Computed values

According to r2SCAN, La3Pt4ZnCd3 (Cm) has an average distance from Zn to its 10 nearest neighbors of 3.001 angstrom and an average distance from Cd to its 10 nearest neighbors of 3.077 angstrom.

At the r2SCAN level, Y₆Rh₄Zn₅Au (Amm2) shows an average distance from Zn to its 10 nearest neighbors of 2.994 angstrom.